Calculated properties

* Mn5Si3-type Si3Y5, substitutional Sb impurity at the Si site, 1-in-12 replacement: r2SCAN+SOC DOS within ~0.4 eV of E_F 0.575 states/eV per atom
* wolframite-type ScTaO4 (P2/c), Ag substituting for Sc, 25% Ag: DFT-LDA total spin magnetic moment of the cell 1.931 μ_B, largest atomic spin magnetic moment 0.705 μ_B
* FeGe3V4 (I4/mcm), (100) facet, film 9.4 angstroms in thickness: DFT (PBEsol) DOS within ~0.2 eV of E_F 1.014 states/eV per atom, near-E_F spin polarization -1.63 %, largest atomic spin magnetic moment 1.964 μ_B
* Zr3Ta2Ti3Si8 (Pm), neutral Ti vacancy (site 1 of 3), 32-atom cell, from the pure elements: HSE06 hybrid DFT (remark: doubtful: it includes the strain energy of another functional's geometry) formation enthalpy 2.63 eV
* Ag2AuIn (I4/mmm): HSE06 hybrid DFT (remark: doubtful: it includes the strain energy of another functional's geometry) E_f -0.13 eV/atom
* MgO6Si2Zn (C2/c), (001) facet, film 9.9 angstroms in thickness: r2SCAN meta-GGA IP 6.75 eV
* CoGaMnPt, (110)-oriented film, about 8 Å thick, with iridium in place of the outermost cobalt: PBEsol+DMFT computed electronic band gap 0.00 eV
* MoTe4W (P-6m2): r2SCAN+rVV10 unit-cell edge length a 3.546 Å, c 14.22 Å
* DyNi2Ge2 (I4/mmm): LDA (VWN) DOS within ~0.4 eV of E_F 2.431 states/eV per atom, near-E_F spin polarization -72.41 %, largest atomic spin magnetic moment 4.725 μ_B
* GeMgMn (P4/nmm), (100) facet, film 9.6 angstroms in thickness: r2SCAN+rVV10 magnetic moment 1.06 μB per atom
* Ge4MoSi4Ti2W (C222): HSE06 hybrid DFT volume per atom 14.5 A^3/atom
* N5NbTi2Zr2 (R3m), neutral vacant Zr site (site 2 of 2), vs. pure elements, 40 atoms/cell: PET-OMat-S (machine-learned potential) (remark: doubtful: the cells may differ in a second way, such as a distortion that only some of them made, so their differences needn't come from the stated change) formation enthalpy 2.63 eV
* GeMn2, (10-10)-oriented film, about 14 Å thick, with iron in place of the outermost manganese: HSEsol computed electronic band gap 0.00 eV
* BaGa2Pd3 (P6/mmm), substitutional Au impurity at the Pd site, 1-in-18 replacement: WC (remark: doubtful: it includes the strain energy of another functional's geometry) energy of substitution 0.73 eV
* Al4CoCuRu2, (110)-oriented film, about 8 Å thick, with silver in place of the outermost aluminum: DFT (PBEsol) magnetic moment 0.10 μB per atom
* BaH4NiSr (Cmcm): r2SCAN meta-GGA computed electronic band gap 0.70 eV